Zr₂MoCoIr₂Si₃ (Amm2) by DFT (PBEsol) -> heat of formation -0.89 eV atom⁻¹
TaW₂SiMo₂ (I4/mmm) by DFT (PBEsol) -> heat of formation -0.03 eV atom⁻¹
Pb3ZnS4 (P4/mmm) by PET-MAD-S 1.6 (machine-learned potential) -> heat of formation -0.61 eV atom⁻¹
Ca₃TiAl₂O₉ (P3̄m1) by MACE-MPA-0 (machine-learned potential) -> heat of formation -2.93 eV atom⁻¹
Pb₄HgO₅ (I4/m) by DFT-LDA (remark: doubtful: it includes the strain energy of another functional's geometry) -> heat of formation -1.11 eV atom⁻¹
Al₅N₃As₂ (I4/mmm) by DFT (r2SCAN) -> heat of formation -0.35 eV atom⁻¹
CoFe₃PtNi (Pm) by DFT (PBEsol) -> heat of formation -0.03 eV atom⁻¹
K2NaSnOF5 (I4mm) by DFT (PBEsol) -> heat of formation -2.54 eV atom⁻¹